DFT (r2SCAN) run on NaFeMoO5 [C2/c] finished: largest altermagnetic band splitting = 0.33 eV, average altermagnetic spin splitting = 0.079 eV, energy of the lowest non-altermagnetic order relative to the lowest altermagnetic order = 2.1 meV per magnetic atom
DFT (r2SCAN) run on KCuMoO4(OH) [Pnma] finished: largest altermagnetic band splitting = 0.06 eV, average altermagnetic spin splitting = 0.006 eV, energy of the lowest non-altermagnetic order relative to the lowest altermagnetic order = 0.3 meV per magnetic atom
r²SCAN+U run on CeCoInCl6 [Pc] finished: largest altermagnetic band splitting = 0.10 eV, average altermagnetic spin splitting = 0.024 eV, energy of the lowest non-altermagnetic order relative to the lowest altermagnetic order = 0.7 meV per magnetic atom
r²SCAN+U run on Cu2Ni7O12 [C2/m] finished: largest altermagnetic band splitting = 0.31 eV, average altermagnetic spin splitting = 0.062 eV, energy of the lowest non-altermagnetic order relative to the lowest altermagnetic order = 0.8 meV per magnetic atom
r²SCAN+U run on Fe2O(PO4) [C2/c] finished: largest altermagnetic band splitting = 0.55 eV, average altermagnetic spin splitting = 0.194 eV, energy of the lowest non-altermagnetic order relative to the lowest altermagnetic order = 27.6 meV per magnetic atom
r²SCAN+U run on FeF5 [I4_1md] finished: largest altermagnetic band splitting = 0.18 eV, average altermagnetic spin splitting = 0.021 eV, energy of the lowest non-altermagnetic order relative to the lowest altermagnetic order = 3.7 meV per magnetic atom
r²SCAN+U run on AgCoF5 [C2/c] finished: largest altermagnetic band splitting = 0.11 eV, average altermagnetic spin splitting = 0.020 eV, energy of the lowest non-altermagnetic order relative to the lowest altermagnetic order = 12.8 meV per magnetic atom
r²SCAN+U run on FeO [I4_1/acd] finished: largest altermagnetic band splitting = 1.29 eV, average altermagnetic spin splitting = 0.397 eV, energy of the lowest non-altermagnetic order relative to the lowest altermagnetic order = 10.8 meV per magnetic atom
DFT (r2SCAN) run on Y2Fe2O5F2 [I4_1/amd] finished: largest altermagnetic band splitting = 0.46 eV, average altermagnetic spin splitting = 0.116 eV, energy of the lowest non-altermagnetic order relative to the lowest altermagnetic order = 36.1 meV per magnetic atom
r²SCAN+U run on CuMgO2 [I4_1/amd] finished: largest altermagnetic band splitting = 0.33 eV, average altermagnetic spin splitting = 0.057 eV, energy of the lowest non-altermagnetic order relative to the lowest altermagnetic order = 2.4 meV per magnetic atom
DFT (r2SCAN) run on ZrRuO4 [I4_1md] finished: largest altermagnetic band splitting = 0.65 eV, average altermagnetic spin splitting = 0.220 eV, energy of the lowest non-altermagnetic order relative to the lowest altermagnetic order = 14.5 meV per magnetic atom
DFT (r2SCAN) run on SrFeF5 [C2/c] finished: largest altermagnetic band splitting = 0.01 eV, average altermagnetic spin splitting = 0.002 eV, energy of the lowest non-altermagnetic order relative to the lowest altermagnetic order = 0.0 meV per magnetic atom